We ran LAK with a full core hole on r²SCAN geometries on an O atom (neighbours In at 2.05 Å (which has 5 O), Zn at 2.09 Å (5 O), In at 2.11 Å (5 O), In at 2.45 Å (6 O)) in amorphous InGaZnO$_4$ quenched at 270 K/ps (defect-free, quenched sample 6, 1 eV broadening, energy scale calibrated to ZnO's measured peak) (remark: not checked against measurements; a learned potential made the glass) and found that its peak cross-section of the O K-edge absorption (1st of 3 peaks) is 0.85 Mb, its peak cross-section of the O K-edge absorption (2nd of 3 peaks) is 0.81 Mb and its peak cross-section of the O K-edge absorption (3rd of 3 peaks) is 0.74 Mb.

When an O atom (neighbours In at 2.06 Å (which has 5 O), In at 2.09 Å (5 O), In at 2.13 Å (5 O)) in amorphous oxide of In and Zn in the atomic ratio 2:1 (defect-free, quenched sample 8, 1 eV broadening, energy scale calibrated to ZnO's measured peak) is calculated with r²SCAN with a full core hole (remark: not checked against measurements; a learned potential made the glass), the peak cross-section of the O K-edge absorption (1st of 3 peaks) is 1.05 Mb, the peak cross-section of the O K-edge absorption (2nd of 3 peaks) is 0.80 Mb and the peak cross-section of the O K-edge absorption (3rd of 3 peaks) is 0.74 Mb.